With r²SCAN ΔSCF on r²SCAN+rVV10 geometries, we obtain for a surface Mo atom (bonded to 10 Mo, and to C of the adsorbate; level with the adsorbate-free surface's top heavy atom; one of 2 alike) beside the adsorbed product of the step OMe* → O* + CH3* (earlier: OMe is adsorbed alone) on bare Mo(110) slab (adsorbed at an areal density of 0.89/nm²) (remark: the product may have lower forms) a Mo 3d5/2 core-electron binding energy (CEBE) from EF on a scale anchored to one measured line of 227.77 eV, a ΔBE(Mo 3d5/2) vs. the substrate peak of -0.12 eV, an initial-state Mo 3d5/2 chemical shift referenced to the substrate signal of 0.01 eV and a Mo 3d5/2 XPS shift due to final-state effects, measured from the substrate's own peak of -0.13 eV.